Simulation summary

At the rev-vdW-DF2 level, the band of the symmetric C-H stretch of CH2 bonded to C and N (mixed with the symmetric C-H stretch of CH3 bonded to N; the lower in wavenumber of 2 such; one mode per cell) at the reacting site after the step O-H* + Hf(NEtMe)4 → O-Hf(NEtMe)3* + HNEtMe on SiO2(101) (α-cristobalite, 4.9 single silanols/nm²) (1.6 nm² cell) (remark: not checked against measurements; the product may have lower forms) shows an IR intensity per cell with the field normal to the surface of 6.5 km/mol.
According to rev-vdW-DF2, the band of the Ge-H stretch of GeH bonded to Ge and two Si (one mode per cell) at the reacting site after the step GeH4(g) → GeH3* + H* (at two bonded surface atoms (bare Ge and bare Ge)) on otherwise H-terminated Si(110) (1.3 nm² cell) (remark: not checked against measurements; the product may have lower forms) has an IR intensity per cell with the field normal to the surface of 10 km/mol.